Calculations on HfAgZn2 [Fm-3m] with HSE12 yield a calculated band gap of 0.00 eV.